Formula & Space group & Theory & Calculated blueshift of the absorption onset from the bandgap [eV] & Direct absorption onset at α = 10 μm⁻¹ [eV] & Direct absorption coefficient at 589 nm [per μm] & Ideal solar cell efficiency for a 0.5 μm thick absorber with direct absorption only [%] \\
\hline
ordered Rb0.5K1.5AuBi & Pm & r²SCAN+rVV10 shifted to the HSE06 gap & 0.38 & 2.12 & 8.3 & 22.0 \\
K2La2USe6 & C2/m & r²SCAN+rVV10 shifted to the HSE06 gap & 0.89 & 3.87 & 0.00 & 3.3 \\
BiGaTe3 & P21/m & r²SCAN+rVV10 shifted to the HSE06 gap & 0.69 & 1.74 & 25 & 8.6 \\
CsTl intermetallic & Fddd & r²SCAN shifted to the HSE06 gap+SOC & 0.05 & 0.83 & 51 & 12.7 \\